Simulation summary

PBEsol predicts that TiRu (#123) has an electron-phonon resistivity at 300 K of 5.1 μΩ cm.
PBEsol gives Zn$_{2}$CuAs (#225) a cell volume per atom of 15.0 A^3/atom.
optB88-vdW gives In$_{5}$P$_{3}$Sb$_{2}$ (#160) a cell volume per atom of 30.7 A^3/atom.
HSE06 gives ErScO$_{2}$ (#166) a magnetic moment of 0.68 μ_B/atom.